First-principles data

DFT-r2SCAN gives Mg2TeSO8 [P-4m2] a mass density of 2.051 g/cm^3, an avg. NN distance r_NN of 1.672 angstrom, a mean separation ⟨d⟩ between sulfur and its 4 closest neighbors of 1.465 angstrom and a mean separation ⟨d⟩ between tellurium and its 4 closest neighbors of 1.789 angstrom. vdW-DF-cx gives a (100)-oriented surface of MgLaRhSi2 [I-4m2] (t_film = 8.2 Å) (remark: doubtful: it includes the strain energy of another functional's geometry) a γ_surf of 1.67 J m⁻². r2SCAN-L predicts that a Mg substitutional on Ga (Mg_Ga) (next to 4 As) in GaAlAsSb [R3m] (1 out of 8) (remark: doubtful: it includes the strain energy of another functional's geometry) has an energy of substitution of -0.18 eV. DFT-r2SCAN gives a (110)-oriented surface of Gd3CuO6 [P-1] (t_film = 8.8 Å) a VBM depth below vacuum of 5.68 eV. SevenNet-l3i5 (machine-learned potential) gives Al2SiSe [I-42d] (remark: without LO-TO splitting) a maximum zone-center phonon frequency (no LO-TO splitting) of 422 cm-1. r2SCAN+D3(BJ) predicts that neutral Ga on the P site (Ga_P) in In2GaPSb2 [P3m1] (24 atoms per supercell, pure elements as reference) has a formation enthalpy of 1.62 eV. DFT-r2SCAN gives a Pt substitutional on Fe (Pt_Fe) in D019 Fe3Ga [P63/mmc] (Pt doping level: 16.7%) a DOS within ~0.4 eV of E_F of 0.559 states/eV per atom, a spin polarisation in the vicinity of the Fermi level of -40.25 %, a cell spin magnetic moment of 13.21 μB and a maximum site-projected spin moment of 2.818 μB. DFT-r2SCAN gives a (010)-oriented surface of Pd3Ge [Pnma] (t_film = 11.6 Å) a DOS within ~0.2 eV of E_F of 0.444 states/eV per atom. DFT-r2SCAN gives the (010) surface of YZr5N6 [C2/m] (9.7 Å film) a DOS within ~0.2 eV of E_F of 0.340 states/eV per atom. DFT-PBEsol gives a neutral Ga vacancy (V_Ga) (site 3 of 3) in In3Ga3As2Sb4 [P3m1] (simulation box of 36 atoms) (remark: doubtful) a cell spin magnetic moment of 0.329 μB and a maximum site-projected spin moment of 0.041 μB. DFT-PBEsol gives a neutral Sn vacancy (V_Sn) in Ti6PtSn2 [P-62m] (simulation box of 27 atoms) a DOS within ~0.4 eV of E_F of 1.222 states/eV per atom. DFT-r2SCAN predicts that F substituting for O (site 5 of 5) in NaTePO5 [P-1] (1 in 20) has a cell spin magnetic moment of 1 μB and a maximum site-projected spin moment of 0.179 μB. LDA+U predicts that Na2NiCrF7 [Imma] has a net spin moment of 0.45 μ_B/atom. DFT-PBEsol predicts that FeCo2PdNi4 [P-4m2] has a DOS within ~0.4 eV of E_F of 1.137 states/eV per atom, a spin polarisation in the vicinity of the Fermi level of -57.42 % and a maximum site-projected spin moment of 2.670 μB. DFT-HSE06 gives neutral interstitial P (P_i) in In2Ga2PSb3 [P3m1] (32 atoms per supercell, pure elements as reference) (remark: doubtful: it includes the strain energy of another functional's geometry) a formation enthalpy of 2.61 eV. r2SCAN+rVV10 gives a (11-20)-oriented surface of Sc2AsTe [R-3m] (t_film = 13.8 Å) a work function of 3.55 eV. r2SCAN+SOC gives La2Pd2Sn [P4/mbm] a DOS within ~0.2 eV of E_F of 0.601 states/eV per atom. PBEsol+U predicts that Ni2SnO4 [Fd-3m] has a net spin moment of 0.57 μ_B/atom. DFT-PBEsol predicts that a Cu substitutional on Cd (Cu_Cd) in rocksalt cadmium selenide (1 out of 16) has an energy of substitution of 1.23 eV. DFT-PBEsol predicts that a (10-10)-oriented surface of Nb4W3Mo2 [P-3m1] (t_film = 7.8 Å) has a work function of 4.04 eV. r2SCAN+rVV10 predicts that a Fe substitutional on Ir (Fe_Ir) in Ca2RuIrSn4 [Amm2] (1 out of 4) has a DOS within ~0.4 eV of E_F of 0.439 states/eV per atom, a spin polarisation in the vicinity of the Fermi level of -3.41 %, a cell spin magnetic moment of 2.344 μB and a maximum site-projected spin moment of 2.631 μB. DFT-r2SCAN gives a (11-20)-oriented surface of MgLaAu2Zn2 [P-3m1] (t_film = 4.5 Å) a γ_surf of 1.05 J m⁻². DFT-r2SCAN gives a Pt substitutional on Ni (Pt_Ni) in PdNiGe [P4/nmm] (1 out of 8) a DOS within ~0.4 eV of E_F of 0.215 states/eV per atom. DFT-PBEsol gives Co4V2SiGe3 [Amm2] (remark: doubtful) a formation energy from the elements of -0.13 eV/atom. r2SCAN+SOC predicts that Ag8SbP2 [C2/m] has a theoretical band gap of 0.00 eV. DFT-PBEsol gives a (110)-oriented surface of Fr2NbBr6 [Fm-3m] (t_film = 3.8 Å) a DOS within ~0.2 eV of E_F of 1.624 states/eV per atom. r2SCAN+D3(BJ)-ATM predicts that a N substitutional on O (N_O) (site 3 of 4) in CaZrTi2O7 [C2] (1 out of 21) has a cell spin magnetic moment of 1 μB and a maximum site-projected spin moment of 0.665 μB. EV93 gives BaCuGa2 [Cmcm] a DOS within ~0.2 eV of E_F of 0.467 states/eV per atom. HISS+SOC gives Si substituting for Sn in SnGe6 [P-1] (1 in 4) a theoretical largest E_g near the Fermi energy of 0.690 eV and a theoretical HOMO-LUMO gap of 0.690 eV. r2SCAN+D3(BJ) predicts that a neutral Bi interstitial in Mg2RhBiO6 [R3] (40-atom cell, from the pure elements) has a formation enthalpy of 2.10 eV. DFT-HSE06 predicts that a neutral Ga vacancy (V_Ga) in Zr5Ga2Sb [Fmmm] (32 atoms per supercell, pure elements as reference) (remark: doubtful: it includes the strain energy of another functional's geometry) has a formation enthalpy of 2.98 eV. r2SCAN+SOC predicts that a Li substitutional on Cu (Li_Cu) in Pd2CuAs [Fm-3m] (1 out of 8) has a DOS within ~0.4 eV of E_F of 0.401 states/eV per atom.